Calculated properties

amorphous InGaZnO4 of low density (5.53 g/cm³), In atom (neighbours O at 2.08, 2.12, 2.15, 2.22 and 2.31 Å; H at 1.91 Å; nearest metal Zn at 3.12 Å; 1.91 Å from the defect) at an O vacancy holding two H (charge +2; as one H on metal and a hydroxyl; the missing O was bonded to 4 In; nearest metals In at 2.3 Å, In at 2.3 Å, In at 2.3 Å, In at 2.6 Å and Ga at 3.6 Å); LAK ΔSCF on r²SCAN geometries (remark: not checked against measurements; a learned potential made the glass; without the cell's charged background, about 0.2 eV higher per unit of positive charge); In 3d core-level binding energy shift relative to the In average in the defect-free film 0.23 eV